DFT results

Experiment gives YAlO3 (Pnma) a static permittivity of 16 (298 K).
Q: What does PBE give for YAlO3 in Pnma?
A: The static dielectric constant is 18.2.

Task: estimate the PW91 result for YGaAl2N4 in P3m1 (on the lattice of ScGaAl2N4).
Answer: electron effective mass 0.26 electron masses

Task: estimate the PBEsol result for TiSiC2 in R3m.
Answer: static dielectric constant 20.0

Q: What does PBE give for GePN3 in Amm2?
A: The hole mass (harmonic mean over directions) is 0.851 m_e.